formula; case; functional; remark; result
adsorbed SiHCl₂ on the mixed Ru/Si-terminated (110) surface of CsCl-type RuSi with a precoverage of 7.2 Cl atoms per nm²; 0.97 nm² cell; rev-vdW-DF2; "this method missed its lab check on clean surfaces; the layer rearranges into a higher form than its reference, and a lower one may exist; an adsorbed state may be short-lived"; "formation energy (gas-phase references: HCl, SiH₄, H₂) -2.12 eV; weakening of adsorption relative to the clean surface (positive if weaker) 0.99 eV"
OH adsorbed on Ir(211) precovered with 1.6 (EtCp) per nm²; 1.82 nm² cell; r2SCAN+rVV10//rev-vdW-DF2; the same calculation in rev-vdW-DF2 missed its lab check on clean surfaces; formation energy w.r.t. H₂O(g) + H₂(g) -0.75 eV
SiH₂I adsorbed on Br-precovered (7.9 nm⁻²) Si-terminated TaSi₂(10-12); 1.53 nm² cell; RPBE//rev-vdW-DF2; "the same calculation in rev-vdW-DF2 missed its lab check on clean surfaces; the surface itself rearranges; the layer rearranges into a higher form than its reference, and a lower one may exist; an adsorbed state may be short-lived; the layer has a lower arrangement that the search missed; may include a further rebuilding of the surface"; "formation energy (gas-phase references: SiH₄, HI, H₂) 0.56 eV; weakening of adsorption relative to the clean surface (positive if weaker) 1.53 eV"
an O vacancy near the interface of amorphous ZrO2 on amorphous SiO2; 4.7 Å into the amorphous ZrO2 from interface 2, at a site bonded to 2 Zr, Fermi level at the VBM of amorphous ZrO2, against O2 molecules; DFT (r2SCAN); "one site in one model; not checked against measurements"; "E_form(q = +1) 3.01 eV; E_form(q = 0) 6.53 eV"
Si on C's site near the interface of SiO2 on the polar faces of 4H-SiC (model 3); 0.5 Å into the 4H-SiC from interface 2, the C face, (000-1), of 4H-SiC against SiO2, at a site bonded to 4 Si, Fermi level at the VBM of 4H-SiC, against Si and graphite; HISS; "one site in one model; not converged with the cell's size; not checked against measurements"; E_form(q = +2) 2.44 eV
interstitial hydrogen near the interfaces of a ZrO₂/SiO₂ bilayer dielectric on Si(001); 0.7 Å into the amorphous SiO2 from interface 2, the first interface of SiO2 with ZrO2, bonded to 1 O at charge +1, bonded to 2 Zr at charge -1, Fermi level at the VBM of Si, against H2 molecules; HISS; "one site in one model; the H stays a proton, with its electrons on the stack's own atoms; not checked against measurements"; E_form(q = 0) 1.02 eV
atomic H adsorbed on Co/Si-terminated CoSi(100) precovered with 6.8 CH₃ per nm²; 1.17 nm² cell; r2SCAN+rVV10//rev-vdW-DF2; "the same calculation in rev-vdW-DF2 missed its lab check on clean surfaces; the slab's lower magnetic state isn't used"; "formation energy relative to H₂(g) -0.35 eV; weakening of adsorption relative to the clean surface (positive if weaker) -0.07 eV"
CHOH adsorbed on CO-precovered Mo(110) with 10.7 CO per nm²; 1.12 nm² cell; r2SCAN+rVV10//rev-vdW-DF2; the same calculation in rev-vdW-DF2 missed its lab check on clean surfaces; formation energy (gas-phase references: CH₄, H₂O, H₂) 1.71 eV
O vacancy near the interface of Hf₀.₅Zr₀.₅O₂ on SiO₂ on Si(001); 2.6 Å into the amorphous SiO2 from interface 4, the lower (001) face of Si against SiO2, at a site bonded to 2 Si, Fermi level at the VBM of Si, against O2 molecules; hybrid DFT (HSE06); "one site in one model; includes a wider rearrangement of the stack; not converged with the cell's size; not checked against measurements"; "E_form(q = +2) 5.44 eV; E_form(q = 0) 5.48 eV"
Al vacancy near the interface of SiO₂ on the polar faces of Al₀.₂₅Ga₀.₇₅N; 3.1 Å into the Al0.25Ga0.75N from interface 1, the metal face, (0001), of Al0.25Ga0.75N against SiO2, at a site bonded to 4 N, Fermi level at the VBM of Al0.25Ga0.75N, against fcc Al; DFT (r2SCAN); "one site in one model; the defect moves or rebonds away from this site; not checked against measurements"; E_form(q = +2) 8.72 eV
H adatom on Cl-precovered, Si-terminated NbSi₂(10-12) (9.1 Cl/nm²); 1.53 nm² cell; rev-vdW-DF2; "this method missed its lab check on clean surfaces; the surface itself rearranges; the layer rearranges into a lower form than its reference; the layer has a lower arrangement that the search missed; the search may have missed a lower arrangement of the layer; may include a further rebuilding of the surface"; "formation energy relative to H₂(g) -0.21 eV; weakening of adsorption relative to the clean surface (positive if weaker) 0.24 eV"
iPr-amd adsorbed on Al/Cu-terminated η2-CuAl(001) (axes b < c < a); iPr-amd: N,N'-diisopropylacetamidinate; r2SCAN+rVV10//rev-vdW-DF2; the same calculation in rev-vdW-DF2 missed its lab check; formation energy (gas-phase references: CH₄, NH₃, H₂) 5.31 eV
atomic H adsorbed on Si-terminated tetragonal MoSi2(112) precovered with 3.6 (Cp) per nm²; 1.65 nm² cell; r2SCAN+rVV10//rev-vdW-DF2; "the same calculation in rev-vdW-DF2 missed its lab check on clean surfaces; the search may have missed a lower arrangement of the layer"; formation energy relative to H₂(g) -0.29 eV
aluminum substituting for gallium near the interface of amorphous Al₂O₃ on amorphous InGaZnO₄; 0.4 Å into the amorphous InGaZnO4 from interface 1, at a site bonded to 4 O, Fermi level at the VBM of amorphous InGaZnO4, against fcc Al and α-Ga; HISS; "one site in one model; a hybrid's energy for a metal is a doubtful reference; not checked against measurements"; E_form(q = 0) -2.77 eV
H interstitial near the Al₂O₃–Ge(001) interface; 0.5 Å into the amorphous Al2O3 from interface 2, the lower (001) face of Ge against Al2O3, bonded to 1 O at charge +1, bonded to 1 O at charge -1, Fermi level at the VBM of Ge, against H2 molecules; DFT (r2SCAN); "one site in one model; not checked against measurements"; "E_form(q = +1) -0.57 eV; E_form(q = 0) 0.87 eV"
SiH₃ on the (10-15) face of ruthenium precovered by N,N′-dimethylacetamidinate at 2.4 per nm²; 1.69 nm² cell, Me-amd: N,N'-dimethylacetamidinate; optB88-vdW//rev-vdW-DF2; "the same calculation in rev-vdW-DF2 missed its lab check on clean surfaces; an adsorbed state may be short-lived"; formation energy w.r.t. SiH₄(g) + H₂(g) -2.05 eV
indium substituting for aluminum near the interface of amorphous Al₂O₃ on amorphous In₃GaZn₂O₈; 0.3 Å into the amorphous Al2O3 from interface 1, at a site bonded to 4 O, Fermi level at the VBM of amorphous In3GaZn2O8, against tetragonal In and fcc Al; DFT (r2SCAN); "one site in one model; a charge may be bound only by the small cell; not checked against measurements"; E_form(q = +1) 4.41 eV
Hf on Zn's site near the interface of amorphous HfO2 on amorphous InGaZn4O7; 4.1 Å into the amorphous InGaZn4O7 from interface 1, at a site bonded to 4 O, Fermi level at the VBM of amorphous InGaZn4O7, against hcp Hf and hcp Zn; DFT (r2SCAN); "one site in one model; not checked against measurements"; E_form(q = +2) -7.71 eV
vacant Si site near the interface between a SiO₂ overlayer and Si₀.₇₅Ge₀.₂₅(110) constrained to the in-plane lattice of Si; 8.7 Å into the Si0.75Ge0.25 from interface 1, at a site bonded to 3 Ge + 1 Si, Fermi level at the VBM of Si0.75Ge0.25, against Si; DFT (r2SCAN); "one site in one model; not converged with the cell's size; not checked against measurements"; E_form(q = +1) 3.47 eV
near-interfacial V_O in an amorphous HfO₂/Al₂O₃ bilayer, both layers amorphous; 4.1 Å into the amorphous Al2O3 from interface 1, at a site bonded to 3 Al, Fermi level at the VBM of amorphous HfO2, against O2 molecules; HISS; "one site in one model; not checked against measurements"; E_form(q = 0) 7.20 eV
an O vacancy near the interface of Al2O3 on Si(001); 5.3 Å into the amorphous Al2O3 from interface 2, the lower (001) face of Si against Al2O3, at a site bonded to 3 Al, Fermi level at the VBM of Si, against O2 molecules; DFT (r2SCAN); "one site in one model; includes a wider rearrangement of the stack; not converged with the cell's size; a lower structure may be missing; not checked against measurements"; E_form(q = +2) 5.59 eV
SiHI₂* on Si-precovered Ni-terminated δ-Ni₂Si(100) (cell axes ordered b < a < c, 13.4 Si per nm²); 1.05 nm² cell; optB88-vdW//rev-vdW-DF2; "the same calculation in rev-vdW-DF2 missed its lab check on clean surfaces; the surface itself rearranges"; formation energy (gas-phase references: HI, SiH₄, H₂) -2.79 eV
CH₃CH(CH₂)CH₃/RuAl(110) with mixed Al/Ru termination; -; rev-vdW-DF2; this method missed its lab check; formation energy w.r.t. CH₄(g) + H₂(g) 1.79 eV
O vacancy near the interface of amorphous SiO₂ on monolayer MoS₂; 4.1 Å into the amorphous SiO2 from interface 1, at a site bonded to 2 Si, Fermi level at the VBM of monolayer MoS2, against O2 molecules; HSE06+D3(BJ); "one site in one model; includes a wider rearrangement of the stack; not checked against measurements"; E_form(q = +2) 6.11 eV